The band of the symmetric N-H stretch of weakly hydrogen-bonded NH2 bonded to Si (3 modes per cell) at the reacting site before the step N-H* + RuCp2 → N-Ru(C5H5)* + CpH on β-Si3N4(0001) with 6.0 NH2 and 6.0 NH per nm² (1.5 nm² cell) was studied in PBEsol, where its mean bond length ⟨r⟩ of the stretching bonds equals 1.023 Å.

Within HSE06 + transition-state theory with r2SCAN prefactors, interstitial H in amorphous In-Ga-Zn oxide (In:Ga:Zn = 1:3:2) (168-atom sample no. 5) (remark: a learned potential made the glass; the activation energy is too high, to judge by measurements) is found to have a log10 of the diffusion prefactor in cm²/s (charge +1, 100 to 400 °C) of -1.0.

Within LAK on r2SCAN geometries, an O atom (bonded to 3 Ga; 3.46 Å from the defect) at an O vacancy (charge +2; the missing O was bonded to 3 Ga; nearest metals Ga at 1.9 Å, Ga at 2.2 Å, Ga at 2.8 Å, Ga at 3.0 Å and Ga at 3.3 Å) in amorphous In-Ga oxide (In:Ga = 1:5) (remark: such values missed their lab check; a learned potential made the glass; includes a lasting rearrangement of the glass) is found to have a NQCC C_Q for ¹⁷O of 5.55 MHz.

A defect pair of a phosphorus vacancy and beryllium at the indium position in indium monophosphide (InP) (charge +2, C3v symmetry, atom: the defect's Be, with 3 P as neighbours) was studied in r2SCAN (remark: the defect has a further local mode, which wasn't calculated; further local modes may be missing), where its highest single-atom vibrational wavenumber with all other atoms frozen equals 519 cm-1, its ν̃_E (intermediate-stiffness axis, all other atoms fixed) equals 519 cm-1 and its ν̃_E (softest axis, all other atoms fixed) equals 327 cm-1.

Within r2SCAN, zirconium(III) nitride (ZrN) in Fm-3m (in biaxial tension in (110), equal strains in the plane, free along its normal) (remark: past the first instability in r2SCAN) is found to have an in-plane normal stress along [001] at maximum stress (tension positive) of 38.4 GPa, an in-plane normal stress component orthogonal to [001] at the stress maximum (positive if tensile) of 64.7 GPa, a shortest Zr–N bond length at peak stress among bonds present in the unstrained crystal of 2.51 Å and a maximum Zr–N bond length at peak stress (bonds as defined in the unstrained crystal) of 2.89 Å.

a bilayer of WSiGeN4 (N-Si-N-W-N-Ge-N from the bottom) on WSi2N4 in AbBcBbA CaAbAaC stacking (sites lettered from the bottom, anions in capitals, strained to a common lattice) was studied in HSE06-D3(BJ) on r2SCAN+rVV10 geometries (remark: not checked against measurements; sensitive to the layer spacing, which this method didn't relax), where its ΔE w.r.t. AbBcBbA BcCaCcB stacking equals 0.06 meV per unit cell.

Within HSE06, Sc on Si's site next to vanadium (V, which isn't a vacancy) on Si's site in 4H-SiC in P63mc (4H polytype, charge +1, spin 1/2, on the quasi-cubic site of Si and the quasi-cubic site of Si, about C1 symmetry, nucleus: Si with 4 C at 1.86 to 1.88 Å, 1.86 Å from the atom with the most spin, mean of 2 alike) (remark: the isotropic part lacks core polarization) is found to have a ²⁹Si Fermi contact term of 28.6 MHz and an axial component b of the ²⁹Si hyperfine tensor (A∥ = a + 2b) of -0.61 MHz.

WSe2, 6 layers, stacking AbA BcB AbA BcB CaC BcB (sites lettered from the bottom, anions in capitals) was studied in optB86b-vdW (remark: not checked against measurements), where its change in average atomic-site electrostatic potential from layer 1 to layer 2 (numbered from the bottom up) equals -39.3 mV, its change in average atomic-site electrostatic potential from layer 2 to layer 3 (numbered from the bottom up) equals 47.9 mV, its change in average atomic-site electrostatic potential from layer 3 to layer 4 (numbered from the bottom up) equals -49.5 mV, its change in average atomic-site electrostatic potential from layer 4 to layer 5 (numbered from the bottom up) equals -49.1 mV and its change in average atomic-site electrostatic potential from layer 5 to layer 6 (numbered from the bottom up) equals 39.3 mV.